First-principles data

When a polycrystalline fcc Ag interconnect line with no liner (trench depth = 2 × width, 295 K, diffuse wall scattering, grains as long as the line is wide) is calculated with r2SCAN + a Boltzmann-Landauer line model (remark: not checked against measurements; some of the line model's inputs missed their lab checks; the grain boundaries' resistance may not be converged; the grain boundaries' resistance may depend on the cell), the total resistivity (8 nm wide trench) is 11.6 μΩ cm, the total resistivity (10 nm wide trench) is 9.67 μΩ cm, the total resistivity (15 nm wide trench) is 7.03 μΩ cm, the total resistivity (20 nm wide trench) is 5.70 μΩ cm and the total resistivity (50 nm wide trench) is 3.28 μΩ cm.